First-principles data

Within hybrid DFT (HSE06), Te-site Bi (BiTe) (site 3 of 5) in Ga₇Te₁₀ (R32) (substituted fraction x = 1/20) is found to have a theoretical largest energy gap near the Fermi level of 1.639 eV and a theoretical E_gap (HOMO-LUMO) of 0.000 eV.
Within DFT (r2SCAN), neutral Sr on the Ba site (SrBa) in BaSr₂Mg (C2/m) (32-atom supercell) is found to have a D(E) averaged from about 0.4 eV below to about 0.4 eV above EF of 1.104 states/eV per atom.